First-principles data

At the DFT-HSE06 level, In2TeSe [Ima2] shows a me* of 0.40 m_e.
At the DFT-r2SCAN level, TaAlCa2O6 [R-3] shows a me* of 1.32 m_e.
At the DFT-HSE06 level, Pb4SSe2Te [Cmmm] (remark: doubtful) shows a me* of 0.14 m_e.
According to WC, CdPb2SSe2 [Imm2] (remark: doubtful: the gap is so narrow that the bands may be inverted) has a me* of 0.17 m_e.
According to DFT-HSE06, CdGaAsSe [R3m] has a me* of 0.06 m_e.
According to DFT-PBEsol, Al2AgO3Br [Cm] has a me* of 0.30 m_e.
According to EV93, Zn3PbSeTe3 [Pmm2] has a me* of 0.28 m_e.
According to DFT (LDA), NaK3C4N4 [Fmm2] (remark: doubtful) has a me* of 1.50 m_e.
According to DFT-r2SCAN, Al5PAsSb3 [Imm2] has a me* of 0.40 m_e.
According to vdW-DF, CsNaZn2P2 [P-3m1] has a me* of 0.12 m_e.
At the DFT-r2SCAN level, Ta2Nb2Co4SiGe3 [I-42m] (remark: doubtful) shows a me* of 0.62 m_e.
At the TM level, GaMg2CsSe4 [I-42m] shows a me* of 0.19 m_e.
At the DFT (LDA) level, Hf2SnS4Se2 [Cm] (remark: doubtful) shows a me* of 0.67 m_e.
At the r2SCAN+D4 level, Ga2SeTeS [Cc] shows a me* of 0.19 m_e.
According to DFT-r2SCAN, SnAl2Se [I-42d] (remark: doubtful) has a me* of 0.11 m_e.
According to r2SCAN+rVV10, ZrRbKClI3Br2 [P1] (remark: doubtful) has a me* of 1.61 m_e.
According to DFT-PBEsol, ZnCdNa2P2 [P-6m2] (remark: doubtful: the gap is so narrow that the bands may be inverted) has a me* of 0.07 m_e.
At the r2SCAN+D3(BJ) level, RbMgH2F [P4/mmm] shows a me* of 0.42 m_e.
At the DFT-r2SCAN level, ordered BaAs1.25P1.75 [P1] shows a me* of 0.64 m_e.
According to r2SCAN+D3(BJ), PoTeSe4 [C2] has a me* of 0.15 m_e.
According to DFT-r2SCAN, HfAu2Cl2Br4 [C2/m] has a me* of 0.43 m_e.
According to DFT-r2SCAN, Cd2GeSiAs4 [I-4] has a me* of 0.05 m_e.
At the r2SCAN+D3(BJ) level, GaIn2Se3 [C2/m] shows a me* of 0.20 m_e.
At the DFT (LDA) level, Cd2SrRb2O4 [C2/m] shows a me* of 0.39 m_e.
According to rVV10, AlFBrI [R3m] (remark: doubtful) has a me* of 0.16 m_e.
At the r2SCAN+D3(BJ) level, Bi3YO2S4 [Cm] (remark: doubtful) shows a me* of 0.26 m_e.
At the DFT-PBEsol level, LiAgPbF6 [P312] shows a me* of 0.74 m_e.
At the DFT-r2SCAN level, LiBaIrH6 [F-43m] shows a me* of 0.62 m_e.
At the PBEsol+D3(BJ) level, LaHSe2 [P2_1/m] shows a me* of 1.42 m_e.
According to DFT-r2SCAN, MoCs2OBr5 [I4mm] has a me* of 1.75 m_e.
At the mTASK level, SrMgSF2 [P4mm] shows a me* of 0.51 m_e.
At the DFT-r2SCAN level, LuBaO6Br [P312] shows a me* of 0.66 m_e.